Task: estimate the r2SCAN+rVV10 result for the reaction PH3(g) + Cl* → PH2* + HCl(g) (exchange with a surface group; the molecule's H atom bonds to the surface group's Cl atom, and the rest of the molecule stays on the surface) at a surface Ga atom on otherwise unpassivated GaAs(110) surface (a neighbouring As bears H, 1.35 nm² cell).
Answer: Bader charge of the reacting Ga atom at the transition state 0.78 e, Bader charge of the reacting Cl atom at the transition state -0.47 e, Bader charge of the reacting P atom at the transition state 0.73 e and Bader charge of the reacting H atom at the transition state 0.32 e